Calculations on zinc-blende indium mononitride (110) (7.1 Å thin film) with WC yield an electron affinity (EA) of 4.72 eV. When InN (P63mc) is measured, the electron affinity is 5.8 eV.
With PBE+D3, we obtain for the (100) surface of β-AgMgSb in P4/nmm (4.5 Å film) an electron affinity (EA) of 3.62 eV.
With r2SCAN+D3(BJ), we obtain for a 2D sheet of portlandite CaH2O2 (layer number N = 1) an electron affinity (EA) of 0.78 eV.
Calculations on Pb2SSe (11-20) in No. 156 (5.0 Å thin film) with PBEsol yield an electron affinity (EA) of 2.82 eV.
Calculations on rock-salt strontium monosulfide (001) (17.7 Å thin film) with HSEsol yield an electron affinity (EA) of 2.02 eV.
With PBE, we obtain for KYS2 (11-20) in No. 166 (4.1 Å thin film) an electron affinity (EA) of 2.30 eV.
Calculations on wurtzite zinc monoselenide (10-10) in No. 186 (14.0 Å thin film) with PBE yield an electron affinity (EA) of 4.14 eV. In experiments on ZnSe (cubic, F-43m), the electron affinity is 4.09 eV.
Calculations on YIn2Cu3O6 (010) in No. 12 (5.1 Å thin film) with PBEsol yield an electron affinity (EA) of 3.89 eV.
Calculations on a (101) slab of germanium(IV) oxide (GeO2) (roughly 7 Å in thickness, outermost O sites occupied by Se) with PBE yield an electron affinity (EA) of 4.55 eV.
With rSCAN, we obtain for a sheet of CdCl2 in R-3m (2 layers) an electron affinity (EA) of 4.09 eV.
With PBE, we obtain for the (11-20) facet of trilithium antimonide (Li3Sb) in No. 194 (4.6 Å thin film) an electron affinity (EA) of 2.34 eV. In experiments on Li3Sb (hexagonal, P63/mmc), the electron affinity is 2.9 eV (n-type photocathode).
Calculations on a 2D sheet of HfSSe in No. 156 (N = 3 layers) with rVV10 yield an electron affinity (EA) of 5.16 eV.
Calculations on a 2D sheet of stannous selenide (SnSe) with LDA yield an electron affinity (EA) of 3.72 eV.
With HSE06@PBE, we obtain for a 2D sheet of gallium monosulfide (GaS) in No. 166 (N = 2 layers) an electron affinity (EA) of 3.48 eV.
Calculations on a 2D sheet of H2ZnO2 in No. 164 (N = 2 layers) with r2SCAN+D3(BJ) yield an electron affinity (EA) of 1.01 eV.
Calculations on a 2D sheet of HgI2-type zinc(II) chloride (N = 3 layers) with PBE+D3 yield an electron affinity (EA) of 3.70 eV.